Relaxed structures from a DFT study of interstitial B at the C core of the Frank partial of vacancy type in SiC (P63mc)

They can include metastable forms and reference structures, such as a clean host or a free molecule. Learned potentials proposed many of the starting structures, and made any amorphous part.

The defect in the dipole's cell (BC360Si360, charge +2, net moment 1 μB), relaxed in r2SCAN:
721
Lattice="15.9459 -19.0004 0.0069 16.0182 19.0004 0.1043 0 0 12.3107" pbc="T T T"
Si 17.691 -13.532 0.036
C 17.711 -11.618 0.044
Si 15.937 -10.961 0.028
C 15.941 -9.069 0.034
Si 12.592 -3.359 0.049
Si 3.503 0.338 0.028
C 3.55 2.273 0.032
Si 21.258 -10.855 0.066
C 21.257 -8.976 0.063
Si 19.477 -8.419 0.055
Si 24.803 -8.032 0.068
C 19.491 -6.536 0.065
Si 15.999 -5.931 0.05
Si 21.246 -5.856 0.072
C 16.054 -4.061 0.072
C 21.265 -3.992 0.086
Si 17.816 -3.435 0.087
C 17.897 -1.563 0.12
C 12.756 -1.533 0.102
Si 11.066 -0.897 0.116
Si 16.163 -0.938 0.113
Si 21.37 -0.91 0.136
C 11.085 0.899 0.138
C 16.133 0.927 0.138
Si 14.401 1.545 0.127
C 8.969 2.875 0.101
Si 5.336 3.011 0.076
C 14.288 3.404 0.112
C 19.488 3.422 0.133
Si 10.736 3.756 0.105
Si 21.244 3.988 0.135
Si 16.031 4.056 0.116
C 5.348 4.94 0.067
C 10.682 5.605 0.092
Si 7.101 5.773 0.08
C 21.27 5.848 0.102
C 16.005 5.928 0.103
Si 12.458 6.378 0.095
Si 17.768 6.57 0.103
C 7.122 7.67 0.071
C 12.468 8.253 0.085
C 17.767 8.462 0.088
Si 10.661 8.687 0.079
Si 15.991 9.078 0.086
C 10.666 10.565 0.067
Si 9.295 1.06 0.199
Si 19.543 1.552 0.191
C 7.328 -1.113 0.336
C 21.277 0.918 0.282
C 8.062 -3.527 1.417
C 25.258 0.464 1.355
C 16.755 -16.74 1.54
C 13.224 -14.038 1.528
Si 15.018 -13.481 1.55
C 9.729 -11.111 1.523
Si 13.284 -10.829 1.547
C 7.951 -8.411 1.5
Si 11.527 -8.171 1.531
C 11.545 -6.289 1.53
C 6.173 -5.715 1.496
Si 8.012 -5.37 1.476
Si 9.869 -3.078 1.544
C 2.624 -2.895 1.496
Si 4.444 -2.306 1.5
Si 24.236 -1.101 1.54
Si 0.74 0.336 1.512
Si 27.177 0.531 1.503
C 18.597 -14.172 1.579
Si 20.372 -13.456 1.601
C 15.039 -11.566 1.563
C 20.39 -11.547 1.603
Si 18.596 -10.97 1.587
C 18.6 -9.079 1.59
C 13.275 -8.939 1.552
C 23.928 -8.738 1.607
Si 16.834 -8.449 1.578
Si 22.123 -8.29 1.604
C 16.857 -6.563 1.589
C 22.127 -6.426 1.609
Si 18.623 -5.93 1.604
Si 13.364 -5.849 1.565
Si 23.874 -5.703 1.603
C 18.663 -4.059 1.623
C 13.429 -3.999 1.589
C 23.853 -3.885 1.598
Si 15.213 -3.425 1.612
Si 20.412 -3.399 1.631
Si 25.505 -2.973 1.597
C 29.11 -2.933 1.585
C 15.313 -1.56 1.648
Si 13.595 -0.929 1.648
C 4.422 -0.33 1.568
C 30.867 -0.302 1.591
C 6.292 2.4 1.61
C 27.355 2.52 1.586
Si 2.622 2.91 1.562
Si 29.172 3.028 1.612
Si 8.02 3.332 1.641
C 11.669 3.311 1.65
Si 23.871 3.796 1.58
Si 13.41 3.988 1.649
C 8.016 5.228 1.624
C 23.927 5.641 1.593
C 13.366 5.837 1.637
C 18.635 5.93 1.645
Si 25.748 5.993 1.613
Si 9.772 6.105 1.629
Si 15.124 6.536 1.639
Si 20.411 6.503 1.639
C 9.795 7.983 1.619
Si 7.982 8.389 1.61
C 15.122 8.422 1.627
C 20.415 8.385 1.623
Si 23.992 8.701 1.61
Si 13.33 8.943 1.622
Si 18.653 9.07 1.627
C 13.322 10.841 1.609
C 18.641 10.97 1.618
Si 11.514 11.301 1.604
Si 22.2 11.378 1.613
Si 16.858 11.631 1.612
C 11.501 13.215 1.595
C 16.842 13.557 1.603
Si 13.219 14.089 1.593
Si 18.636 14.169 1.605
Si 14.963 16.757 1.589
C 20.507 -1.54 1.667
C 10.045 -1.223 1.657
Si 18.751 -0.935 1.665
C 7.497 -0.791 1.722
C 8.886 -0.104 1.749
C 13.58 0.915 1.669
C 18.701 0.929 1.717
Si 11.848 1.498 1.683
Si 16.967 1.562 1.681
C 16.892 3.437 1.658
C 22.086 3.359 1.679
Si 18.639 4.055 1.667
Si 22.168 1.515 1.861
Si 6.095 0.496 2.037
Si 7.243 -2.607 2.833
Si 24.475 1.275 2.838
C 14.024 -16.689 3.048
Si 8.866 -7.906 3.046
C 8.872 -6.027 3.023
Si 5.33 -4.963 3.032
C 5.379 -2.985 3.009
Si 15.847 -16.086 3.076
C 15.899 -14.163 3.091
Si 17.691 -13.533 3.114
Si 12.373 -13.302 3.067
C 17.711 -11.619 3.122
C 12.383 -11.392 3.081
Si 15.937 -10.962 3.106
Si 21.258 -10.856 3.144
Si 10.639 -10.59 3.065
C 15.942 -9.07 3.112
C 21.257 -8.977 3.141
C 10.615 -8.704 3.067
Si 14.188 -8.373 3.096
Si 19.477 -8.419 3.133
Si 24.803 -8.032 3.146
C 14.215 -6.497 3.105
C 19.491 -6.536 3.142
C 24.807 -6.164 3.141
Si 16 -5.931 3.128
Si 21.246 -5.855 3.149
Si 10.694 -5.618 3.068
Si 26.527 -5.265 3.14
C 16.054 -4.062 3.149
C 10.754 -3.75 3.085
Si 12.592 -3.364 3.128
Si 23.002 -3.311 3.135
C 26.499 -3.337 3.135
Si 28.157 -2.332 3.119
C 23.166 -1.415 3.108
C 1.655 -0.315 3.057
C 28.05 -0.27 3.068
Si 3.453 0.322 3.095
Si 29.938 0.359 3.121
C 3.548 2.269 3.105
Si 5.338 3.032 3.146
C 24.689 3.092 3.1
Si 26.534 3.321 3.131
C 5.347 4.945 3.138
Si 23.069 6.32 3.142
C 7.122 7.671 3.149
C 23.073 8.192 3.149
C 10.666 10.565 3.144
Si 14.176 11.553 3.147
C 14.15 13.494 3.135
C 19.54 13.512 3.141
Si 15.928 14.188 3.139
C 15.897 16.119 3.131
Si 17.71 16.755 3.141
C 21.265 -3.992 3.163
Si 17.817 -3.435 3.165
C 17.897 -1.564 3.197
C 12.743 -1.535 3.184
Si 11.048 -0.906 3.194
Si 16.164 -0.938 3.19
Si 21.371 -0.91 3.213
C 11.05 0.889 3.225
C 16.136 0.928 3.216
Si 14.404 1.546 3.205
C 8.965 2.848 3.186
C 14.29 3.405 3.189
C 19.488 3.422 3.21
Si 10.729 3.746 3.186
Si 21.245 3.988 3.213
Si 16.033 4.056 3.194
C 26.594 5.242 3.152
C 10.678 5.6 3.171
Si 7.104 5.775 3.157
C 21.27 5.848 3.18
C 16.005 5.928 3.181
Si 12.456 6.376 3.173
Si 17.768 6.57 3.182
C 12.467 8.251 3.163
C 17.766 8.462 3.168
Si 10.66 8.687 3.157
Si 21.319 8.942 3.161
Si 15.991 9.078 3.165
C 21.305 10.832 3.155
C 15.976 10.982 3.153
Si 19.542 11.581 3.152
Si 9.242 1.003 3.272
Si 19.545 1.552 3.268
C 21.278 0.918 3.36
C 8.055 -3.387 4.431
Si 6.113 0.462 4.445
C 25.258 0.464 4.432
Si 8.004 -5.286 4.524
C 16.756 -16.74 4.618
C 13.223 -14.037 4.606
Si 15.017 -13.481 4.627
C 15.039 -11.566 4.64
C 9.729 -11.11 4.601
Si 13.285 -10.829 4.624
C 13.276 -8.939 4.63
C 7.948 -8.414 4.582
Si 11.529 -8.172 4.61
C 11.549 -6.292 4.611
Si 13.366 -5.85 4.643
C 6.185 -5.683 4.571
Si 9.874 -3.077 4.618
C 2.635 -2.889 4.567
Si 4.46 -2.282 4.565
Si 24.236 -1.101 4.617
C 4.386 -0.326 4.634
Si 0.745 0.336 4.597
Si 27.177 0.531 4.58
Si 2.624 2.909 4.641
C 18.597 -14.173 4.656
Si 20.374 -13.462 4.682
C 20.391 -11.551 4.68
Si 18.597 -10.971 4.664
C 18.601 -9.079 4.667
C 23.928 -8.738 4.685
Si 16.834 -8.449 4.656
Si 22.123 -8.289 4.681
C 16.857 -6.564 4.667
C 22.127 -6.426 4.687
Si 18.622 -5.93 4.682
Si 23.874 -5.703 4.68
C 18.663 -4.059 4.7
C 13.432 -4 4.667
C 23.853 -3.885 4.676
Si 15.215 -3.425 4.689
Si 20.412 -3.399 4.708
Si 25.505 -2.973 4.675
C 29.11 -2.933 4.664
C 15.314 -1.56 4.723
C 20.508 -1.54 4.745
C 10.025 -1.238 4.745
Si 13.596 -0.929 4.721
Si 18.753 -0.935 4.742
C 30.87 -0.302 4.672
C 13.578 0.916 4.742
Si 11.844 1.496 4.747
C 6.28 2.415 4.695
C 27.355 2.52 4.664
Si 29.172 3.029 4.69
Si 8.011 3.329 4.711
C 11.672 3.309 4.724
C 16.894 3.438 4.736
Si 23.871 3.797 4.658
Si 13.411 3.988 4.725
Si 18.641 4.055 4.744
C 8.016 5.226 4.701
C 23.927 5.642 4.672
C 13.365 5.837 4.714
C 18.636 5.931 4.723
Si 25.748 5.994 4.691
Si 9.77 6.105 4.706
Si 15.124 6.537 4.717
Si 20.411 6.504 4.717
C 9.795 7.983 4.697
Si 7.981 8.39 4.688
C 15.122 8.422 4.705
C 20.415 8.386 4.703
Si 23.991 8.701 4.691
Si 13.329 8.943 4.7
Si 18.655 9.077 4.704
C 13.321 10.841 4.687
C 18.646 10.98 4.693
Si 11.514 11.302 4.682
Si 22.209 11.397 4.689
Si 16.861 11.635 4.689
C 11.501 13.215 4.673
C 16.849 13.561 4.679
Si 13.22 14.089 4.671
Si 18.646 14.18 4.679
Si 14.964 16.758 4.668
C 8.805 -0.226 4.822
C 18.704 0.929 4.794
Si 16.971 1.562 4.757
C 22.086 3.36 4.757
Si 22.168 1.515 4.939
C 7.459 -0.706 5.115
Si 7.227 -2.538 5.893
Si 24.475 1.275 5.916
C 14.023 -16.688 6.125
Si 12.373 -13.301 6.145
Si 10.637 -10.585 6.143
C 10.611 -8.695 6.144
Si 8.861 -7.884 6.114
C 8.863 -5.989 6.081
Si 10.693 -5.613 6.144
Si 5.333 -4.943 6.106
C 5.379 -2.967 6.083
C 1.684 -0.308 6.14
C 28.049 -0.27 6.146
Si 15.846 -16.084 6.152
C 15.898 -14.162 6.168
Si 17.69 -13.532 6.19
C 17.711 -11.618 6.199
C 12.382 -11.389 6.159
Si 15.936 -10.961 6.183
Si 21.258 -10.853 6.219
C 15.942 -9.07 6.19
C 21.257 -8.975 6.217
Si 14.187 -8.373 6.174
Si 19.477 -8.418 6.21
Si 24.803 -8.032 6.223
C 14.215 -6.497 6.184
C 19.491 -6.535 6.22
C 24.806 -6.164 6.219
Si 15.999 -5.931 6.206
Si 21.246 -5.855 6.227
Si 26.527 -5.265 6.218
C 16.054 -4.062 6.227
C 21.265 -3.992 6.241
C 10.757 -3.749 6.161
Si 12.594 -3.363 6.204
Si 17.817 -3.436 6.242
Si 23.002 -3.311 6.213
C 26.499 -3.337 6.213
Si 28.157 -2.332 6.197
C 23.166 -1.415 6.186
Si 3.509 0.341 6.172
Si 29.935 0.359 6.198
C 3.552 2.273 6.185
Si 5.344 2.998 6.219
C 24.69 3.092 6.178
Si 26.534 3.322 6.209
C 5.349 4.933 6.217
C 26.594 5.243 6.23
C 10.678 5.6 6.247
Si 7.1 5.774 6.232
Si 23.069 6.321 6.221
C 7.121 7.671 6.226
C 23.072 8.193 6.228
C 12.466 8.252 6.24
C 17.767 8.465 6.244
Si 10.66 8.687 6.234
Si 21.32 8.948 6.237
Si 15.991 9.08 6.241
C 10.666 10.565 6.222
C 21.308 10.843 6.229
C 15.978 10.984 6.23
Si 14.177 11.554 6.224
Si 19.545 11.59 6.229
C 14.153 13.496 6.212
C 19.546 13.52 6.218
Si 15.933 14.192 6.215
C 15.905 16.123 6.208
Si 17.724 16.763 6.216
C 17.899 -1.564 6.274
C 12.747 -1.534 6.256
Si 11.056 -0.905 6.262
Si 16.166 -0.937 6.265
Si 21.371 -0.91 6.291
C 11.049 0.891 6.285
C 16.14 0.928 6.29
Si 9.248 1.012 6.34
Si 14.41 1.547 6.275
Si 19.545 1.552 6.346
C 8.959 2.846 6.258
C 14.293 3.406 6.265
C 19.489 3.422 6.288
Si 10.733 3.748 6.257
Si 21.245 3.988 6.29
Si 16.035 4.057 6.271
C 21.27 5.848 6.258
C 16.007 5.929 6.258
Si 12.456 6.376 6.25
Si 17.769 6.572 6.259
C 21.278 0.918 6.438
C 8.056 -3.377 7.498
C 25.258 0.464 7.51
C 6.184 -5.675 7.647
Si 8.002 -5.272 7.593
C 2.642 -2.882 7.646
Si 4.47 -2.275 7.638
C 16.754 -16.738 7.694
C 18.596 -14.17 7.731
C 13.224 -14.037 7.684
Si 15.018 -13.481 7.705
Si 20.369 -13.449 7.747
C 15.039 -11.565 7.718
C 9.728 -11.107 7.679
Si 18.595 -10.968 7.741
Si 13.284 -10.827 7.702
C 18.6 -9.077 7.745
C 13.274 -8.937 7.708
C 7.95 -8.401 7.655
Si 16.833 -8.448 7.734
Si 11.526 -8.167 7.688
C 16.857 -6.563 7.745
C 11.544 -6.286 7.69
Si 13.363 -5.849 7.721
C 13.429 -3.999 7.746
Si 9.878 -3.072 7.691
C 29.111 -2.932 7.741
Si 24.236 -1.101 7.695
C 4.425 -0.318 7.72
C 30.867 -0.301 7.745
Si 0.74 0.337 7.664
Si 27.177 0.532 7.658
C 27.355 2.52 7.742
Si 2.62 2.912 7.713
Si 23.871 3.797 7.735
C 23.927 5.642 7.749
Si 13.22 14.09 7.747
Si 14.965 16.758 7.743
C 20.388 -11.542 7.753
C 23.928 -8.737 7.762
Si 22.123 -8.289 7.759
C 22.126 -6.426 7.765
Si 18.622 -5.929 7.76
Si 23.874 -5.703 7.758
C 18.663 -4.059 7.778
C 23.853 -3.885 7.753
Si 15.214 -3.425 7.767
Si 20.412 -3.399 7.786
Si 25.505 -2.973 7.753
C 15.318 -1.56 7.798
C 20.507 -1.54 7.823
C 10.052 -1.235 7.814
Si 13.603 -0.928 7.793
Si 18.752 -0.935 7.819
C 13.589 0.917 7.808
Si 11.861 1.503 7.807
Si 16.97 1.562 7.835
C 6.288 2.419 7.768
Si 29.172 3.029 7.768
Si 8.015 3.339 7.787
C 11.675 3.313 7.795
C 16.893 3.438 7.813
C 22.086 3.359 7.835
Si 13.414 3.991 7.8
Si 18.641 4.056 7.822
C 8.016 5.231 7.775
C 13.367 5.838 7.791
C 18.636 5.931 7.8
Si 25.747 5.996 7.769
Si 9.771 6.106 7.782
Si 15.125 6.537 7.793
Si 20.411 6.505 7.794
C 9.795 7.984 7.774
Si 7.981 8.391 7.763
C 15.122 8.422 7.781
C 20.415 8.389 7.778
Si 23.992 8.708 7.766
Si 13.329 8.943 7.777
Si 18.655 9.078 7.78
C 13.321 10.841 7.764
C 18.647 10.982 7.769
Si 11.514 11.302 7.759
Si 22.209 11.404 7.765
Si 16.862 11.637 7.766
C 11.501 13.215 7.75
C 16.852 13.563 7.756
Si 18.649 14.184 7.755
C 8.846 -0.229 7.852
C 18.703 0.929 7.872
Si 22.168 1.515 8.018
Si 6.1 0.51 8.143
C 7.531 -0.691 8.177
Si 7.235 -2.566 8.969
Si 24.474 1.275 8.994
C 14.024 -16.688 9.203
Si 15.848 -16.085 9.231
C 15.9 -14.162 9.246
Si 12.373 -13.3 9.222
C 12.382 -11.388 9.237
Si 10.637 -10.583 9.22
C 10.609 -8.693 9.221
Si 8.86 -7.88 9.191
C 8.859 -5.98 9.158
Si 10.69 -5.603 9.225
Si 5.333 -4.948 9.185
C 10.744 -3.735 9.249
C 5.384 -2.964 9.161
C 1.654 -0.312 9.209
C 28.051 -0.27 9.224
Si 3.448 0.328 9.244
Si 17.691 -13.531 9.268
C 17.712 -11.618 9.277
Si 15.937 -10.961 9.261
Si 21.257 -10.855 9.297
C 15.941 -9.069 9.267
C 21.256 -8.976 9.296
Si 14.187 -8.372 9.252
Si 19.476 -8.418 9.288
Si 24.803 -8.032 9.301
C 14.215 -6.496 9.261
C 19.491 -6.535 9.298
C 24.807 -6.164 9.297
Si 15.999 -5.931 9.283
Si 21.246 -5.855 9.305
Si 26.527 -5.265 9.295
C 16.054 -4.061 9.305
C 21.265 -3.992 9.319
Si 12.59 -3.36 9.284
Si 17.817 -3.435 9.32
Si 23.002 -3.311 9.29
C 26.499 -3.337 9.29
Si 28.158 -2.332 9.274
C 12.762 -1.533 9.33
C 23.166 -1.415 9.264
Si 11.079 -0.895 9.333
Si 16.165 -0.938 9.343
Si 29.938 0.359 9.276
C 11.087 0.901 9.339
C 3.545 2.277 9.259
C 8.965 2.858 9.326
Si 5.323 3.069 9.282
C 24.69 3.092 9.256
Si 26.534 3.322 9.286
C 14.29 3.405 9.342
Si 10.739 3.752 9.333
Si 16.033 4.056 9.349
C 5.34 4.969 9.284
C 26.594 5.243 9.307
C 10.68 5.602 9.324
Si 7.102 5.783 9.307
C 21.27 5.848 9.334
C 16.006 5.928 9.335
Si 23.069 6.321 9.297
Si 12.458 6.377 9.328
Si 17.768 6.57 9.335
C 7.122 7.675 9.303
C 23.073 8.195 9.302
C 12.467 8.252 9.318
C 17.766 8.463 9.319
Si 10.661 8.688 9.311
Si 21.32 8.947 9.312
Si 15.991 9.079 9.318
C 10.666 10.565 9.299
C 21.308 10.842 9.304
C 15.976 10.983 9.305
Si 14.176 11.554 9.3
Si 19.544 11.586 9.306
C 14.151 13.495 9.288
C 19.545 13.519 9.297
Si 15.93 14.19 9.291
C 15.902 16.12 9.284
Si 17.717 16.758 9.291
C 17.898 -1.564 9.352
Si 21.37 -0.91 9.369
C 16.136 0.927 9.368
Si 9.298 1.042 9.389
Si 14.406 1.546 9.353
Si 19.544 1.552 9.424
C 19.488 3.422 9.366
Si 21.244 3.988 9.368
C 21.277 0.918 9.516
Si 6.021 0.596 10.548
C 8.029 -3.347 10.613
C 25.258 0.464 10.588
C 7.949 -8.408 10.73
C 6.18 -5.687 10.727
Si 8.001 -5.283 10.677
C 2.632 -2.891 10.723
Si 4.457 -2.298 10.721
Si 27.177 0.531 10.735
C 16.756 -16.739 10.774
C 18.598 -14.171 10.812
C 13.224 -14.037 10.761
Si 15.018 -13.481 10.783
Si 20.373 -13.455 10.839
C 15.039 -11.565 10.795
C 20.39 -11.547 10.836
C 9.729 -11.109 10.755
Si 18.597 -10.97 10.82
Si 13.284 -10.828 10.779
C 18.6 -9.078 10.823
C 13.275 -8.937 10.785
C 23.928 -8.738 10.84
Si 16.834 -8.449 10.811
Si 22.123 -8.289 10.837
Si 11.527 -8.168 10.764
C 16.857 -6.563 10.822
C 22.127 -6.426 10.842
C 11.544 -6.286 10.765
Si 18.622 -5.929 10.837
Si 13.364 -5.848 10.798
Si 23.874 -5.703 10.836
C 13.429 -3.998 10.823
C 23.853 -3.885 10.831
Si 15.214 -3.425 10.845
Si 9.862 -3.037 10.781
Si 25.505 -2.973 10.83
C 29.111 -2.933 10.818
Si 24.236 -1.101 10.773
C 4.37 -0.322 10.79
C 30.87 -0.302 10.827
Si 0.745 0.336 10.752
C 6.253 2.493 10.833
C 27.355 2.52 10.819
Si 2.623 2.911 10.798
Si 29.172 3.029 10.845
Si 23.871 3.797 10.813
C 23.927 5.642 10.826
Si 25.748 5.995 10.846
Si 7.981 8.39 10.843
Si 23.992 8.703 10.842
C 13.322 10.841 10.842
C 18.641 10.972 10.841
Si 11.514 11.302 10.837
Si 22.208 11.392 10.841
Si 16.859 11.633 10.842
C 11.501 13.215 10.828
C 16.845 13.559 10.831
Si 13.22 14.089 10.825
Si 18.638 14.173 10.833
Si 14.965 16.758 10.822
C 18.663 -4.059 10.856
Si 20.412 -3.399 10.864
C 15.317 -1.56 10.878
C 20.506 -1.54 10.901
C 10.069 -1.19 10.882
Si 13.602 -0.929 10.876
Si 18.751 -0.935 10.898
C 8.953 -0.071 10.875
C 13.584 0.916 10.892
C 18.701 0.929 10.95
Si 11.855 1.499 10.895
Si 16.967 1.562 10.914
Si 8.015 3.344 10.865
C 11.671 3.31 10.877
C 16.891 3.437 10.891
C 22.086 3.36 10.912
Si 13.412 3.988 10.88
Si 18.639 4.055 10.9
C 8.016 5.235 10.851
C 13.366 5.837 10.869
C 18.635 5.93 10.878
Si 9.773 6.108 10.861
Si 15.124 6.536 10.871
Si 20.411 6.503 10.87
C 9.796 7.985 10.851
C 15.122 8.422 10.859
C 20.414 8.386 10.853
Si 13.33 8.943 10.855
Si 18.653 9.072 10.855
Si 22.168 1.515 11.095
B 7.572 -0.302 11.442
Si 24.474 1.275 12.071
C 8.864 -6.004 12.234
Si 7.156 -2.892 12.21
C 14.024 -16.689 12.281
Si 15.847 -16.085 12.309
C 15.899 -14.162 12.324
Si 12.373 -13.302 12.3
C 12.383 -11.39 12.314
Si 10.638 -10.588 12.297
C 10.612 -8.7 12.298
Si 14.187 -8.373 12.329
Si 8.864 -7.895 12.265
C 14.215 -6.496 12.338
Si 10.69 -5.607 12.298
Si 5.283 -5.022 12.269
C 10.747 -3.735 12.316
C 5.296 -3.08 12.252
C 23.166 -1.415 12.342
C 1.68 -0.31 12.297
C 28.049 -0.27 12.301
C 24.69 3.092 12.333
C 24.807 -6.164 12.374
Si 26.527 -5.265 12.373
Si 23.002 -3.311 12.368
C 26.499 -3.338 12.368
Si 28.157 -2.333 12.352
Si 29.936 0.358 12.354
Si 26.534 3.321 12.364
C 26.594 5.242 12.384
Si 23.069 6.32 12.374
C 23.073 8.193 12.38
Si 21.318 8.941 12.39
C 21.302 10.833 12.381
C 15.977 10.982 12.384
Si 14.177 11.553 12.379
Si 19.528 11.564 12.384
C 14.151 13.495 12.367
C 19.509 13.48 12.375
Si 15.93 14.189 12.37
C 15.902 16.12 12.363
Si 17.718 16.76 12.373
